First-principles data

Calculations on Mn2Co3Al(010) (space group Cmmm) with RPBE yield an adsorption energy of O by RPBE of -0.91 eV, an adsorption energy of C by RPBE of 1.15 eV and an adsorption energy of C less that of O by RPBE of 2.067 eV.
With r2SCAN meta-GGA, we obtain for the (112) surface of MgPd (space group P4/mmm) a surface energy of 1.40 J/m².
With r2SCAN meta-GGA, we obtain for Sc2Ti4O9(11-20) (space group P-3c1) a work function of 3.50 eV.
Calculations on Sb2TeS2 (space group R3m) with rev-vdW-DF2 yield a density of 5.39 g/cm³ and an energy above competing phases of 25 meV/atom.
Calculations on TiNb3C4 (space group Cmmm) with DFT-LDA yield a formation energy of -0.73 eV per atom.
With r2SCANh, we obtain for Sc3InNb4(PO4)8(SO4)4 (space group P1) a formation energy of -2.47 eV per atom.
Calculations on C40 NbSi2(10-11) with r2SCAN meta-GGA (remark: on (10−11), next to Si) yield a barrier to splitting gaseous H2O in r2SCAN of 0.14 eV, a barrier to splitting adsorbed H2O in r2SCAN of 0.43 eV and a transition-state energy for splitting H2O in r2SCAN of 0.136 eV.
Calculations on an Ag_Mg center in Mg3HgTe4 (space group P-43m) with r2SCAN+rVV10, against HSE06's band edges yield a defect's acceptor level, above the valence-band top of 0.68 eV, a defect's deepest level, from the nearer band edge of 0.68 eV, a peak of the defect's emission of 1.12 eV and a defect's classical barrier to capture of 1.63 eV.
With HSE06+D3, we obtain for HgB2C8N8 (space group P-3m1) a calculated band gap of 6.49 eV.
Calculations on InTi5N4 (space group P6_3/mmc) with r2SCAN meta-GGA yield a volume of 11.4 Å³ per atom.
Calculations on SiBr2Cl (space group C2/m) with HSE06 hybrid DFT yield a calculated least direct gap of 5.40 eV.
Calculations on Ba8Sr2Au3RhO16 (space group Pmm2) with r2SCAN meta-GGA yield a formation energy of -2.13 eV per atom.
Calculations on Cu2HgSnTe2Se2(111) (space group C2) with r2SCAN+rVV10 yield a surface energy of 0.46 J/m².
With r2SCAN meta-GGA, we obtain for Cu4Zn3Ga2 (space group R-3m) a volume of 13.6 Å³ per atom.
With RPBE, we obtain for the (10-14) surface of Gd2NiP2 (space group P63/mmc) (remark: on (10−14), next to Gd and P) a barrier to splitting adsorbed N2 in RPBE of 2.14 eV, a barrier to splitting gaseous N2 in RPBE of 1.50 eV and a transition-state energy for splitting N2 in RPBE of 1.496 eV.
Calculations on YCl (space group R-3m) with r2SCAN+rVV10 yield a density of 3.73 g/cm³, an energy above competing phases of 42 meV/atom, a cohesive energy of 4.65 eV/atom and a states at Fermi level of 0.56 per eV per atom.